Simulation summary

With revPBE+D3(BJ), we obtain for substitutional Ga on the Sn site (Ga$_{Sn}$) in ordered Sn$_{0.75}$Si$_{0.25}$C [P$\bar{4}$3m] (1 out of 12) (remark: doubtful: it includes the strain energy of another functional's geometry) an energy of substitution of 0.05 eV.
With PBEsol, we obtain for substitutional In on the Bi site (In$_{Bi}$) in tetragonal scheelite BVO [I4$_1$/a] (1 out of 4) an energy of substitution of 0.02 eV.
Calculations on substitutional Nb on the Hf site (Nb$_{Hf}$) (site 1 of 3) in Hf$_3$P$_2$ [Pnma] (1 out of 24) with PET-MAD-S 1.6 (machine-learned potential) yield an energy of substitution of 0.48 eV.
With LDA, we obtain for In substituting for Sn (site 2 of 2) in Sn2Si3Ge5 [Cm] (1 in 6) (remark: doubtful: it includes the strain energy of another functional's geometry) an energy of substitution of 0.26 eV.
Calculations on substitutional Sb on the Ge site (Sb$_{Ge}$) (next to 1 Ge and 3 Si) in ordered Si$_{0.5}$Ge$_{0.5}$ [Cm] (-1% biaxial strain in the (10$\bar{1}$0) plane (cubic {211}), 1 in 27 substituted) with r²SCAN (remark: doubtful: it includes the strain energy of another functional's geometry) yield an energy of substitution of 1.11 eV.
With PBEsol, we obtain for As substituting for Ge in Si4C3Ge [Amm2] (1 in 4) an energy of substitution of -0.64 eV.
With SevenNet-l3i5 (machine-learned potential), we obtain for substitutional Sn on the Cr site (Sn$_{Cr}$) in CuAlCr$_4$S$_8$ [I$\bar{4}$m2] (1 out of 8) an energy of substitution of 1.42 eV.
With r²SCAN, we obtain for Bi substituting for Sn in ZrSnTe4 [P-3m1] (1 in 4) (remark: doubtful: it includes the strain energy of another functional's geometry) an energy of substitution of 0.41 eV.